First-principles data

Within HSE06-D3(BJ)//r²SCAN+rVV10, isopropanol adsorbed on amorphous Si3N4 with 4.3×10¹⁴ cm⁻² NH2 and 4.3×10¹⁴ cm⁻² NH (1.16 nm² cell) (remark: not checked against measurements; one patch of a glass that a learned potential made; the slab has a lower form) is found to have a molecular adsorption energy (negative if bound) of -0.92 eV. Dicarbonyl(cyclopentadienyl)cobalt adsorbed on a full inhibitor layer of butanethiol (bound by BuSH → C4H9S* + ½ H2; 5.7 per nm²), less one molecule per cell, on clean Ru(0001) surface (1.57 nm² cell) was studied in optB88-vdW//r²SCAN+rVV10 (remark: not checked against measurements; it binds more strongly between the inhibitors), where its molecular adsorption energy (negative if bound) equals -0.75 eV. Within r²SCAN+rVV10, TiCl4 adsorbed on a full inhibitor layer of acetylacetone (enol) (bound by Hacac → C5H7O2* + ½ H2; 3.4 per nm²) on bare TiN(100) (1.78 nm² cell) (remark: not checked against measurements; the adsorbed precursor is ionized, so this holds only at about one per cell) is found to have a molecular adsorption energy (negative if bound) of -1.01 eV. Within r²SCAN+rVV10, TiCl4 adsorbed on a full inhibitor layer of acetic acid (bound by AcOH + OH* → C2H3O2* + H2O; 3.4 per nm²) on OH-terminated amorphous SiO2 (4.1 OH nm⁻²) (1.45 nm² cell) (remark: not checked against measurements; one patch of a glass that a learned potential made; the slab has a lower form) is found to have a molecular adsorption energy (negative if bound) of -0.85 eV. Within optB88-vdW//r²SCAN+rVV10, Si2Cl6 adsorbed on a full inhibitor layer of butanethiol (bound by BuSH → C4H9S* + ½ H2; 6.1 per nm²), less one molecule per cell, on clean Cu(111) surface (1.48 nm² cell) (remark: not checked against measurements) is found to have a molecular adsorption energy (negative if bound) of -0.81 eV. Within rev-vdW-DF2//r²SCAN+rVV10, tricarbonyl(trimethylenemethane)ruthenium adsorbed on a full inhibitor layer of acetic acid (bound by AcOH → C2H3O* + O* + ½ H2; 3.9 per nm²) on bare Mo(110) (1.54 nm² cell) (remark: not checked against measurements; the inhibitors move aside, over an unknown barrier) is found to have a molecular adsorption energy (negative if bound) of -0.39 eV. Bis(cyclopentadienyl)dihydridomolybdenum adsorbed on a full inhibitor layer of aniline (bound by aniline + OH* → C6H6N* + H2O; 4.5 per nm²) on OH-terminated amorphous Al2O3 (7.2 OH nm⁻²) (1.11 nm² cell) was studied in rev-vdW-DF2//r²SCAN+rVV10 (remark: not checked against measurements; one patch of a glass that a learned potential made; the slab has a lower form), where its molecular adsorption energy (negative if bound) equals -0.44 eV. Within HSE06-D3(BJ)//r²SCAN+rVV10, tricarbonyl(trimethylenemethane)ruthenium adsorbed on a full inhibitor layer of (dimethylamino)trimethylsilane (bound by SiMe3(NMe2) + H* → SiC3H9* + C2H7N; 3.4 per nm²), less one molecule per cell, on OH-terminated amorphous TiO2 (4.1 OH nm⁻²) (1.46 nm² cell) (remark: not checked against measurements; one patch of a glass that a learned potential made) is found to have a molecular adsorption energy (negative if bound) of -0.67 eV. Within optB88-vdW//r²SCAN+rVV10, WOCl4 adsorbed on clean W(110) surface (1.13 nm² cell) (remark: not checked against measurements; the adsorbed molecule has a nearly broken bond) is found to have a molecular adsorption energy (negative if bound) of -4.59 eV. HfCl4 adsorbed on a full inhibitor layer of aniline (bound by aniline → C6H6N* + H*; 4.5 per nm²) on bare C54-TiSi2(001) (1.57 nm² cell) was studied in optB88-vdW//r²SCAN+rVV10 (remark: not checked against measurements; the slab has a lower form), where its molecular adsorption energy (negative if bound) equals -0.49 eV. H2O adsorbed on a full inhibitor layer of 3-hexyne (bound by hexyne + H* → C6H11*; 2.5 per nm²) on OH-terminated amorphous HfO2 (6.7 OH nm⁻²) (1.19 nm² cell) was studied in optB88-vdW//r²SCAN+rVV10 (remark: r2SCAN+rVV10 missed its lab check on layers' densities and losses; one patch of a glass that a learned potential made), where its molecular adsorption energy (negative if bound) equals -0.97 eV. Within rev-vdW-DF2//r²SCAN+rVV10, tetrakis(dimethylamido)hafnium adsorbed on a full inhibitor layer of acetic acid (bound by AcOH + OH* → C2H3O2* + H2O; 3.4 per nm²), less one molecule per cell, on amorphous WO3 surface bearing 4.1 OH groups per square nanometer, a model of the native oxide on W metal (1.46 nm² cell) (remark: not checked against measurements; one patch of a glass that a learned potential made) is found to have a molecular adsorption energy (negative if bound) of -1.27 eV. Within HSE06-D3(BJ)//r²SCAN+rVV10, tetrakis(ethylmethylamido)hafnium adsorbed on wurtzite CoO(0001) with 5.7 bridging OH per nm² (a model of cobalt's native oxide) (1.40 nm² cell) (remark: not checked against measurements; includes a rearrangement of the surface) is found to have a molecular adsorption energy (negative if bound) of -2.29 eV. Within rev-vdW-DF2//r²SCAN+rVV10, MoO2Br2 adsorbed on silicon (100) surface, 2×1 dimer reconstruction, with one hydrogen atom on each dimer atom (1.18 nm² cell) (remark: not checked against measurements) is found to have a molecular adsorption energy (negative if bound) of -0.41 eV. Tricarbonyl(trimethylenemethane)ruthenium adsorbed on a full inhibitor layer of aniline (bound by aniline + OH* → C6H6N* + H2O; 3.8 per nm²), less one molecule per cell, on disordered RuO2 layer on Ru(0001), with 3.8 OH per nm² (a model of ruthenium's native oxide) (1.57 nm² cell) was studied in rev-vdW-DF2//r²SCAN+rVV10 (remark: not checked against measurements; its electronic state is in doubt; one patch of a glass that a learned potential made), where its molecular adsorption energy (negative if bound) equals -0.78 eV. Within HSE06-D3(BJ)//r²SCAN+rVV10, MoCl5 adsorbed on a full inhibitor layer of butanethiol (bound by BuSH + OH* → C4H9S* + H2O; 3.0 per nm²), less one molecule per cell, on hydroxylated monoclinic ZrO2(-111), with 4.5 bridging OH per nm² (1.33 nm² cell) (remark: not checked against measurements) is found to have a molecular adsorption energy (negative if bound) of -2.58 eV.